Calculated properties

amorphous SiO2 with 4.1 OH per nm², surface Si atom (bonded to 3 O, and to N of the adsorbate; 1.7 Å below the adsorbate-free surface's top heavy atom) beside adsorbed atomic N, coverage 0.69 per nm²
functional: r2SCAN on r2SCAN+rVV10 geometries
remark: one small patch, and a learned potential made the glass; the surface is metastable, as it has a lower form; a bond of the surface opens
net Bader charge of the silicon atom in the ground state: 3.17 e
Q_Bader of Si (final state, incl. core-hole charge): 3.32 e

pristine β-Si3N4(0001), Si atom (bonded to 3 C and N; Si-C 1.86 to 1.88 Å, Si-N 1.88 Å) of intact adsorbed SiMe3(NHSiMe3), surface coverage 0.67 nm⁻²
functional: r2SCAN on r2SCAN+rVV10 geometries
remark: the surface is metastable, as it has a lower form; at best metastable, as a reacted form is lower
net Bader charge of the silicon atom in the ground state: 2.81 e
Q_Bader of Si (final state, incl. core-hole charge): 1.93 e
adsorbate Bader electron gain in the core-hole state (overstates charge transfer): 0.16